Calculated properties

At the DFT-r2SCAN level, Zr3Zn(211) [Pm-3n, No. 223] (Zr termination above ZrZn) shows a surface energy of 1.74 J/m2.
According to DFT-r2SCAN, SrCa6Ag2(010) [C2/m, No. 12] (Ca (out of SrCa6Ag2) termination above SrCa5Ag2 (out of SrCa6Ag2) and SrCa6Ag2) has a surface energy of 0.65 J/m2.
According to DFT-r2SCAN, Sc5SiSe4(001) [I4/m, No. 87] (Sc5SiSe4 termination above Sc5SiSe4) has a surface energy of 0.61 J/m2.
According to DFT-r2SCAN, HfGeTe(001) [P4/nmm, No. 129] (Te termination above Hf) has a surface energy of 0.06 J/m2.
According to DFT-r2SCAN, EuCo2As2(101) [I4/mmm, No. 139] (a half-occupied layer of Eu termination above Co) has a surface energy of 1.33 J/m2.
At the DFT-r2SCAN level, LaZn2PN4(100) [I-42m, No. 121] (2 N termination above LaZn2P) shows a surface energy of 1.80 J/m2.
At the r2SCAN+rVV10 level, Rb3Cu2Cl7(010) [Ccce, No. 68] (Cl termination above Rb) shows a surface energy of 0.16 J/m2.
According to DFT-r2SCAN, Sc6AsO12(21-31) [R-3, No. 148] (O termination above O and 2 O) has a surface energy of 0.83 J/m2.